Q: What does r2SCAN+SOC give for a neutral hafnium vacancy (site 4 of 4) in Hf$_4$Zr$_2$C$_3$N$_3$ (Pmm2) (simulation box of 24 atoms)?
A: The N(E) within ~0.4 eV of E$_F$ is 0.137 states/eV per atom.

Task: estimate the r2SCAN result for the (001) facet of Cr$_3$C (Pnma) (4.5 Å thin film).
Answer: workfunction 4.63 eV

Q: What does r2SCAN give for the (100) facet of AgIn$_8$ (I4/mmm) (14.7 Å thin film)?
A: The workfunction is 4.00 eV.

Q: What does r2SCAN+SOC give for the (10$\bar{1}$0) facet of V$_2$W (P6$_3$/mmc) (12.7 Å thin film)?
A: The workfunction is 4.51 eV.

Q: What does LDA give for the (001) facet of CaSn$_2$Te$_3$ (Immm) (13.4 Å thin film)?
A: The theoretical min. direct gap is 0.377 eV.

Task: estimate the BEEF-vdW result for Cd substituting for Zn in Rh4ZnGe2 (P4/mmm) (1 in 4).
Answer: N(E) within ~0.4 eV of E$_F$ 0.374 states/eV per atom

Task: estimate the HLE17 result for the (11$\bar{2}$0) facet of BeZnTe$_2$ (P3m1) (8.2 Å thin film).
Answer: CBM depth below vacuum 3.82 eV

Q: What does r2SCAN give for Zr4S7Se (Cm)?
A: The reciprocal of the direction-averaged inverse hole effective mass is 0.850 m_e.

Task: estimate the PBEsol result for the (11-20) surface of Nb4AlC2P (P-6m2) (6.4 Å film).
Answer: N(E) within ~0.2 eV of E$_F$ 0.679 states/eV per atom

Q: What does HSE12 give for Au substituting for Zn (site 4 of 4) in Cd4Zn4Se7Te (Pm) (1 in 8)?
A: The theoretical E$_{LUMO}$ − E$_{HOMO}$ is 0.000 eV.

Q: What does PBEsol give for a tungsten substitutional on silicon in CaF2-type CoSi$_2$ (1/16 substitution)?
A: The N(E) within ~0.4 eV of E$_F$ is 0.357 states/eV per atom.

Q: What does HISS give for the (010) facet of Y$_4$N$_2$S$_2$Se (C2/m) (5.7 Å thin film) (remark: doubtful: it includes the strain energy of another functional's geometry)?
A: The surface energy σ is 1.33 J m-2.